Computed values

* Zn₂CdS₂Se (P3m1), V_{S}⁰ (next to 1 Cd and 3 Zn), pure-element reservoirs, 24-atom supercell: DFT (PBEsol) formation energy E_f 3.27 eV
* InGa₄Sb₅ (indium gallium antimonide) (Cm), Ga_{Sb}⁰ (site 3 of 5), pure-element reservoirs, 30-atom supercell: DFT (PBE) formation energy E_f 0.98 eV
* Hg4TiGeSe8 (C2), neutral Hg vacancy (site 2 of 3), 28-atom cell, from the pure elements: r2SCAN meta-GGA formation energy E_f 1.61 eV
* GeSiO₄ (P2₁), Ge_{Si}⁰, pure-element reservoirs, 24-atom supercell: DFT (PBE) (remark: doubtful: it includes the strain energy of another functional's geometry) formation energy E_f 3.65 eV